| compound | space group | method | remark | result | lab value |
|---|---|---|---|---|---|
| MgAl2SnO6 | R3 | r2SCAN meta-GGA | - | high-frequency dielectric constant ε∞ 3.40; ε0 − ε∞ 7.21; n 1.84; optical birefringence 0.038; electronic zero-frequency reflectivity R(0) 0.088; electronic polarizability 10.3 Å³ per formula unit | - |
| Cs₂ZnOs(CN)₆ | Fm3̄m | HSE06 hybrid DFT | - | high-frequency dielectric constant ε∞ 2.92; n 1.71; optical birefringence 0.000; electronic zero-frequency reflectivity R(0) 0.068; electronic polarizability 27.9 Å³ per formula unit | - |
| Cu(AsF₆)₂ | P1̄ | r²SCAN+rVV10 and HSE06 | - | high-frequency dielectric constant ε∞ 2.16; ε0 − ε∞ 2.16; n 1.47; optical birefringence 0.033; electronic zero-frequency reflectivity R(0) 0.036; electronic polarizability 11.7 Å³ per formula unit | - |
| SrNiF₆ | R3̄m | r²SCAN+U | has imaginary modes | high-frequency dielectric constant ε∞ 2.97; n 1.72; optical birefringence 0.102; electronic zero-frequency reflectivity R(0) 0.071; electronic polarizability 9.15 Å³ per formula unit; highest polar longitudinal optical phonon frequency 694 cm⁻¹ | - |
| Ba₂LaSbO₆ | Fm3̄m | r2SCAN meta-GGA | has imaginary modes | high-frequency dielectric constant ε∞ 4.00; n 2.00; optical birefringence 0.000; electronic zero-frequency reflectivity R(0) 0.111; electronic polarizability 19.4 Å³ per formula unit; highest polar longitudinal optical phonon frequency 706 cm⁻¹ | - |
| CaCuMgF₆ | P3̄1c | HSE06 hybrid DFT | - | high-frequency dielectric constant ε∞ 2.08; n 1.44; optical birefringence 0.020; electronic zero-frequency reflectivity R(0) 0.033; electronic polarizability 7.20 Å³ per formula unit | - |
| α-MnSe | - | r²SCAN and HSE06 | - | high-frequency dielectric constant ε∞ 8.06; ε0 − ε∞ 16.2; n 2.84; optical birefringence 0.000; electronic zero-frequency reflectivity R(0) 0.230; electronic polarizability 6.68 Å³ per formula unit | electronic permittivity = 8 (α, between 0.1 and 1.0 eV, infrared reflectivity dispersion analysis), refractive index = 3.12 (at 589 nm) |
| RhTeCl | C2/m | r²SCAN and r²SCAN+rVV10 | - | high-frequency dielectric constant ε∞ 9.90; ε0 − ε∞ 3.36; n 3.15; optical birefringence 0.751; electronic zero-frequency reflectivity R(0) 0.268; electronic polarizability 12.5 Å³ per formula unit | - |
| Sr-åkermanite (Sr₂MgSi₂O₇) | P4̄2₁m | HSE06 hybrid DFT | - | high-frequency dielectric constant ε∞ 2.63; n 1.62; optical birefringence 0.013; electronic zero-frequency reflectivity R(0) 0.056; electronic polarizability 14.0 Å³ per formula unit | - |
| Ca(VO)₂(PO₄)₂ | Fdd2 | r²SCAN+U and HSE06 | - | high-frequency dielectric constant ε∞ 3.54; ε0 − ε∞ 8.67; n 1.88; optical birefringence 0.123; electronic zero-frequency reflectivity R(0) 0.093; electronic polarizability 18.2 Å³ per formula unit | - |
| RbDyS₂ | R3̄m | HSE06 hybrid DFT | - | high-frequency dielectric constant ε∞ 4.37; n 2.09; optical birefringence 0.192; electronic zero-frequency reflectivity R(0) 0.124; electronic polarizability 13.6 Å³ per formula unit | - |
| WSeS | P3̄m1 | r²SCAN and r²SCAN+rVV10 | - | high-frequency dielectric constant ε∞ 11.2; ε0 − ε∞ 0.10; n 3.35; optical birefringence 1.311; electronic zero-frequency reflectivity R(0) 0.292; electronic polarizability 10.7 Å³ per formula unit | - |